First-principles data

trigonal SrGe2Te3 (P-3m1) by DFT-r2SCAN (remark: without LO-TO splitting) → highest-frequency Γ mode without LO–TO splitting 160 cm^-1
tetragonal Hf2WB2 (P4/mbm), on the lattice of Ta2WB2 by DFT-HSE06 → computed energy gap 0.00 eV